Simulation summary

Compound, Symmetry, Functional, Remark, "ρ_0 per at.% excess Sc (dilute limit, Sc_Al antisites) [uOhm cm]"
scandium trialuminide, "Pm-3m, No. 221", PBEsol + defect scattering theory, not checked against measurements; this defect holds the excess only above a site fraction of about 3e-09 at 400 °C, 16.2